[HSE] α-AlBaF5, (001) face, top layer 2 F, then Ba, from the bulk band edges: electron affinity = -1.17 eV
[HSE] O6SbSmSr2 (space group P2_1/c), (001) face, top layer 2 O, then SmSb, from the bulk band edges (remark: 4f levels left out): ionization energy = 6.47 eV
[HSE] Zn(NO3)2·2H2O (space group P2_1/c), (100) face, top layer O, then H, from the bulk band edges: ionization energy = 9.00 eV
[r²SCAN] Ga0.65In0.35TaO4 (space group P2/c), random substitutional alloy: formation energy = -2.65 eV per atom
[r²SCAN with HSE06 band edges] Ag2ZnSiS4 (space group Pc): p type limit above valence band = 0.26 eV, n type limit below conduction band = 1.17 eV
[r²SCAN] ordered Mg0.5Hg0.5O (space group R-3m), (01-12) face, top layer O, then MgHg: tensile surface stress averaged over directions = 0.0 N/m
[r²SCAN+rVV10 with HSE06 band edges] barium arsenide BaAs2 (space group Pc), silicon on the arsenic site (Si_As), Wyckoff site 2a, (x, y, z) = (0.11, 0.49, 0.24), atomic chemical potentials minimizing the defect formation energy: formation energy with Fermi level in mid gap = 1.34 eV
[r²SCAN] Cs2O4Te (space group Pnma), (001) face, top layer Cs, then 2 O, from the bulk band edges: electron affinity = 2.08 eV